formula & symmetry & theory & magnetic moment [μB per atom] & expt. \\
\hline
rhombohedral Sr$_{2}$Eu(AsO$_{4}$)$_{2}$ & #166 & r²SCAN & 0.54 & - \\
rhombohedral KNa$_{2}$CrBr$_{6}$ & #146 & r2SCAN+U+rVV10 & 0.30 & - \\
orthorhombic KPd$_{2}$F$_{5}$ & #62 & r²SCAN & 0.00 & - \\
cubic Fe$_{3}$Rh & #225 & r²SCAN & 2.40 & Fe0.75Rh0.25 (alloy): saturation moment per atom 2.39 μB (0 K) \\